With DFT (PBEsol), we obtain for BiPd4InSb2 (P1) a volume of 20.4 Å³/atom.
With DFT (PBEsol), we obtain for NiErAs (F-43m) an elastic constant C12 of 62.80 GPa, an elastic constant C44 of 32.48 GPa, a largest spin moment on one atom of 2.687 μB, a Poisson's ratio (Hill average) of 0.321, a longitudinal speed of sound in a polycrystal of 4.155 km/s and a transverse speed of sound in a polycrystal of 2.131 km/s.
Calculations on BaGe2 (P6/mmm) with HSE06 hybrid DFT (remark: doubtful) yield a mean Fermi velocity of 6.545 10⁵ m/s.
With DFT (PBEsol), we obtain for Sn3O (R32) a volume of 22.0 Å³/atom.
Calculations on Lu3C2 (P-3m1) (using the Sc3C2 cell parameters) with PET-MAD-S 1.6 (machine-learned potential) (remark: doubtful: it relaxed to a cell whose proportions differ from the given one's by over 8%) yield a shear modulus (Hill average) of 59.43 GPa, a Young's modulus (Hill average) of 153.6 GPa, an elastic constant C11 of 249.7 GPa, an elastic constant C12 of 99.80 GPa, an elastic constant C13 of 90.75 GPa and an elastic constant C33 of 124.2 GPa.
Calculations on HfTiGe2O8 (Imm2) (+1.5% biaxial strain in the (001) plane) with HSE06 hybrid DFT yield a lattice constant a of 6.479 Å, a lattice constant b of 6.582 Å, a lattice constant c of 5.944 Å, a density of 6.546 g/cm³, a mean distance to the nearest neighbour of 1.903 Å and a shortest distance from Ge to its first shell of neighbours of 1.861 Å.
With HSE06 hybrid DFT, we obtain for Sr2Cu2O5 (Pbam) (remark: doubtful) a calculated band gap of 0.45 eV.
Calculations on GaNi9Sc2 (P4/mmm) (+1.2% biaxial strain parallel to (001)) with r2SCAN meta-GGA (remark: doubtful) yield a volume of 12.1 Å³/atom.
With PBEsol+DMFT, we obtain for AlGaNi2CoFeHf2 (Pmm2) a largest lasting moment of a d shell in the paramagnet of 0.669 μB, a largest instantaneous moment of a d shell of 1.775 μB and a mass enhancement of the quasiparticles of 1.650.
With r2SCAN+D3(BJ), we obtain for InAlCl6 (C2) (+1.5% uniaxial strain along [100], other dimensions held) a median energy of the optical transitions of 10.06 eV, an energy relative to the unstrained cell of 0.675 meV/atom and a uniaxial stress, positive in tension of 0.838 GPa.
With r2SCAN meta-GGA, we obtain for AuAgSrSiTe3Se (P1) a volume of 30.4 Å³/atom.
With PET-OMat-S (machine-learned potential), we obtain for PdZrSi (P-62m) an elastic constant C44 of 96.97 GPa, a Poisson's ratio (Hill average) of 0.298, a longitudinal speed of sound in a polycrystal of 5.705 km/s, a transverse speed of sound in a polycrystal of 3.059 km/s and an elastic Debye temperature of 398.1 K.
Calculations on Ni3Ge4 (R-3m) with DFT (PBEsol) yield a volume of 14.2 Å³/atom.
With DFT-LDA, we obtain for fct PtCo (+3% biaxial strain parallel to (001)) an orbital moment of the most magnetic element of 0.093 μB, an energy relative to the unstrained cell of 25.74 meV/atom and a mean in-plane stress, positive in tension of 9.618 GPa.
Calculations on Cu7Ti2 (Fmmm) with r2SCAN meta-GGA yield a volume of 12.6 Å³/atom.
Calculations on Sn2PbBaO6 (P4/mmm) with r2SCAN meta-GGA yield a mean electron mass of 0.25 m_e.